| Compound | Symmetry | Method | E_form [eV per atom] |
|---|---|---|---|
| Cd3Se3TeZn | Pm | DFT-PBEsol | -0.53 |
| GeNi2Si | P4/nmm | DFT (LDA) | -0.41 |